First-principles data

Formula  Space group  System  Method  Remark  Result
Cu(111)-supported Pd4 cluster  -  lowest-energy structure found, unreacted with the surface  r²SCAN+rVV10  this method missed its lab check; a larger cell may hold a lower, longer shape  binding energy per atom against isolated adatoms (positive if bound) 0.38 eV; energy to detach one atom as an isolated adatom 0.61 eV; binding energy per atom against free atoms (positive if bound) 3.93 eV; energy to split into adsorbed clusters of 2 and 2 atoms 0.79 eV
polar o-HfO₂ with 12.5% of the cations replaced by In and 3.12% of the O sites left vacant as compensation  -  zero stress, one Hf₂₈In₄O₆₂ special quasirandom structure (SQS)  HSE06 on r²SCAN+rVV10 geometries  not checked against measurements  computed band gap (counting any defect levels) 4.96 eV
gaseous SbBr2  -  name: antimony dibromide  ωB97M-V//ωB97X-D3(BJ)  a ground state's spin is unsure  change in the anion's energy on relaxing from the neutral's geometry -0.15 eV
gas-phase reaction WO2(OiPr)2 → WO2(OiPr) + OiPr  -  -  ωB97M-V//PBE0-D3(BJ)  not checked against measurements  bond dissociation enthalpy at 298 K 448.7 kJ/mol; Gibbs energy of reaction at 298 K and 1 bar 388 kJ/mol; Gibbs energy of reaction at 500 K and 1 bar 345 kJ/mol; Gibbs energy of reaction at 700 K and 1 bar 302 kJ/mol
3C-SiC  F-43m  substitutional Ag impurity at the Si site  r²SCAN  this charge state isn't settled  distance from the Ag atom to its nearest neighbour, C (charge +1) 2.11 Å; displacement of the Ag atom from the lattice site (charge +1) 0.00 Å
the gas-phase dissociative ionization e⁻ + SiHEt → SiH + C2H5⁺ + 2 e⁻  -  -  B2GP-PLYP-D3(BJ)//ωB97X-D3(BJ)  not checked against measurements  thermochemical threshold energy at 0 K 10.92 eV
amorphous In-Ga-Zn-O (In:Ga:Zn = 2:1:2)  -  O atom (bonded to 2 In, 1 Ga and 1 Zn; 2.27 Å from the defect) at interstitial H (charge +1; as a hydroxyl; nearest metals Ga at 2.3 Å, Zn at 2.4 Å, Ga at 2.5 Å, Ga at 2.9 Å and In at 3.3 Å)  HSE06 on r²SCAN geometries  such values missed their lab check; a learned potential made the glass; includes a lasting rearrangement of the glass  quadrupole coupling C_Q of ¹⁷O -2.45 MHz
B19 IrW  Pmma  (100) single crystal, transport along [010], fully diffuse surface scattering (p = 0)  r²SCAN + a Boltzmann size-effect model  not checked against measurements; its bulk resistivity comes from a calculation that missed its lab check  square-wire resistivity at 295 K (5 nm wide) 21.1 μΩ cm; square-wire resistivity at 295 K (10 nm wide) 16.8 μΩ cm; square-wire resistivity at 295 K (20 nm wide) 14.3 μΩ cm
Ru(0001), with a quarter layer of O in hcp hollows (2×2)  -  surface Ru atom (bonded to 9 Ru, and to N of the adsorbate; 1.1 Å below the adsorbate-free surface's top heavy atom) beside the adsorbed product of the step SiMe3(NMe2) → SiMe3* + NMe2*, coverage 0.99 per nm²  PBEsol ΔSCF on r²SCAN+rVV10 geometries  its lab check passed, but had no case like this; the product may have lower forms  core-level Ru 3d5/2 binding energy (from the Fermi level, calibrated to one measured line) 279.92 eV; core-level Ru 3d5/2 binding-energy shift (relative to the substrate's own line) -0.07 eV
Si-doped ZnO (P63mc, 2.08% of Zn sites substituted, 8.8×10²⁰ cm⁻³)  -  periodic neutral impurities, r2SCAN lattice of the undoped host, spin-orbit coupling neglected  LAK on r²SCAN geometries  the same calculation in HSE06 missed its lab check  rise of the absorption edge (undoped host with as many electrons in rigid bands) 1.615 eV; optical effective mass (undoped host with as many electrons in rigid bands) 0.520 m_e; unscreened plasma energy (undoped host with as many electrons in rigid bands) 2.16 eV
Ge  Fd-3m  ordered alloy with silicon at a site fraction x = 1/2 on the germanium sublattice, cell formula GeSi, SG F-43m, charge 0, tensile axis [111], other σij = 0  r²SCAN  -  shortest Ge-Si distance (among the unstrained crystal's neighbours, at the highest stress) 2.43 Å; longest Ge-Si distance (among the unstrained crystal's neighbours, at the highest stress) 2.80 Å
ordered Hf₀.₅Zr₀.₅O₂  Pc  substitutional Fe impurity at the Hf site, polar orthorhombic phase, Hf and Zr in alternate (001) planes, charge +2, spin 2, about C1 symmetry, nucleus: O with 1 Fe at 1.79 Å, 1 Zr at 2.53 Å and 1 Hf at 2.78 Å, 1.79 Å from the atom with the most spin  DD-PBE0 on HSE06 geometries  a lower, rearranged state exists; the ground state is unsure  isotropic ¹⁷O hyperfine coupling a -15.1 MHz; axial ¹⁷O hyperfine coupling b (A∥ = a + 2b) -22.9 MHz; net spin on the atom (in its Voronoi cell) 0.767 electrons
Si0.5Ge0.5(100)-(2×1), with one H on each dimer atom  -  surface Si atom (bonded to H, Si and Ge, and to C of the adsorbate; level with the adsorbate-free surface's top heavy atom) beside reacted CF2 (inserted into a surface Ge-Si bond), coverage 0.82 per nm²  r²SCAN ΔSCF on r²SCAN+rVV10 geometries  one random arrangement of the alloy; other products may be lower  core-level Si 2p3/2 binding energy (from the vacuum level of the adsorbate-free surface, calibrated to one measured line) 104.36 eV; core-level Si 2p3/2 binding-energy shift (relative to the substrate's own line) 0.41 eV; initial-state part of the Si 2p3/2 shift (relative to the substrate's own line) -0.08 eV; final-state (screening) part of the Si 2p3/2 shift (relative to the substrate's own line) 0.49 eV
a-InZnO (In:Zn = 1:3)  -  Zn atom (bonded to 4 O; 3.32 Å from the defect) at interstitial H (charge -1; as a hydroxyl; nearest metals Zn at 2.2 Å, In at 2.4 Å, Zn at 2.5 Å, In at 2.6 Å and Zn at 2.6 Å)  r²SCAN  such values missed their lab check; a learned potential made the glass; it may ionize in a larger cell; metals trap two of the electrons, and in HSE06 such forms are almost never as stable as charge +1; includes a lasting rearrangement of the glass  quadrupole coupling C_Q of ⁶⁷Zn -7.9 MHz; field-gradient asymmetry η 0.58
MoS₂ nanosheet one layer thick, carrying 2.9 H adatoms per square nanometre  -  reaction H(g) → H(surface), cell area 1.40 nm²  RPBE//r²SCAN+rVV10  not checked against measurements  mean reaction energy (from zero up to this coverage) -0.65 eV
gaseous Ir(NH2)3⁻  -  doublet, anion of: triamidoiridium  ωB97X-D3(BJ)  -  shortest Ir-N distance (center to ligand) 1.945 Å; longest Ir-N distance (center to ligand) 1.965 Å; smallest N-Ir-N angle 95 degrees; largest N-Ir-N angle 133 degrees